DFT results

formula, space group, system, functional, remark, result
4H-SiC, P63mc, "C on Si's site next to Ga on Si's site, 4H polytype, charge 0, spin 1/2, on the hexagonal site of Si and the quasi-cubic site of Si, about Cs symmetry, nucleus: C with 4 C at 1.59 to 1.68 Å, part of the defect, 1.59 Å from the atom with the most spin", PBEsol on HSE06 geometries, -, "isotropic HFCC for ¹³C -9.30 MHz; dipolar part of the ¹³C hyperfine interaction, (A∥ − A_iso)/2 1.00 MHz; N↑ − N↓ in the atom's Voronoi cell 0.004 electrons"
C, Fd-3m, "Al-N pair (Al_C–N_C), charge -1, spin 1/2, about Cs symmetry, nucleus: C with 4 C at 1.53 to 1.54 Å, 3.73 Å from the atom with the most spin, mean of 2 alike", HSE06, -, "isotropic HFCC for ¹³C 13.9 MHz; dipolar part of the ¹³C hyperfine interaction, (A∥ − A_iso)/2 1.14 MHz; N↑ − N↓ in the atom's Voronoi cell 0.010 electrons; Ns↑ − Ns↓ in the atom's PAW sphere 0.002 electrons; atomic p spin population ρp (PAW sphere) 0.005 electrons"
α-Al2O3, R-3c, "C-Si pair (C_O–Si_Al), charge 0, spin 1/2, about C1 symmetry, nucleus: C with 1 Si at 1.80 Å and 3 Al at 1.92 to 2.04 Å, part of the defect and with the most spin", r2SCAN on HSE06 geometries, in a test radical the isotropic part was over 25% off the all-electron value, "isotropic HFCC for ¹³C 90.0 MHz; dipolar part of the ¹³C hyperfine interaction, (A∥ − A_iso)/2 67.3 MHz"